With GFN1-xTB (tight binding), we obtain for B₃N₂P (I4̄m2, no. 119) (at 12 GPa) (remark: without LO-TO splitting) a top zone-centre optical mode of 1029 cm⁻¹.

With TM, we obtain for Ba2La2Ag2SeS5 (Cm) a computed smallest valence-to-conduction band gap at the same k-point of 1.288 eV.

Calculations on ThCdRb₂Se₄ (P2/m, no. 10) with PET-OMat-S (machine-learned potential) (remark: without LO-TO splitting) yield a top zone-centre optical mode of 170 cm⁻¹.

Calculations on Ga₂AuAgSe₄ (P2/m, no. 10) with r2SCAN meta-GGA yield an electron effective mass of 0.88 m_e.

Calculations on Al₃Ni (Pmmm, no. 47) with optB88-vdW yield a N(E) within ~0.2 eV of E_F of 0.417 states/eV per atom.

Calculations on Ba₄GeP (P4/mmm, no. 123) with r2SCAN meta-GGA (remark: without LO-TO splitting) yield a top zone-centre optical mode of 187 cm⁻¹.

Calculations on MoTiC (R3̄m, no. 166) with HSE06 hybrid DFT yield a ΔE_f of -0.48 eV/atom.

Calculations on Zn₃BeTe₄ (P4̄m2, no. 115) (+2.4% equibiaxial strain in (100)) with DD-RSH-CAM+SOC yield a computed band gap of 2.39 eV.

With r²SCAN+SOC, we obtain for ZnCuNiY (R3m, no. 160) a N(E) within ~0.2 eV of E_F of 0.545 states/eV per atom.

With SevenNet-0 (machine-learned potential), we obtain for ZrHf₂N₂ (C2/m, no. 12) a mean atomic volume of 14.1 Å^3/atom.

Calculations on CuHf2As3 (P-4m2) (on the lattice of CuHf2Sb3) with r2SCAN meta-GGA yield a N(E) within ~0.2 eV of E_F of 0.375 states/eV per atom.

Calculations on In₂Ti₂N (R3̄m, no. 166) with r2SCAN meta-GGA yield a computed band gap of 0.00 eV.

Calculations on ZnN6 (P21/c) (+2% biaxial strain in the (001) plane, other dimensions held) with rVV10 yield a min. optical phonon freq. at Γ (imag. as negative) of 25.62 cm⁻¹.

With GAM, we obtain for Bi₂BaS₄ (R3̄m, no. 166) a hole effective mass (harmonic mean over directions) of 0.995 m_e.

Calculations on Zn₂HgMgTe₄ (P3m1, no. 156) (-3% equibiaxial strain in (0001)) with HSE06 hybrid DFT yield a mean atomic volume of 30.5 Å^3/atom.

Calculations on SnZn₂Te₄ (P4̄2m, no. 111) with r²SCAN+D3(BJ)-ATM yield a ΔE_f of -0.36 eV/atom.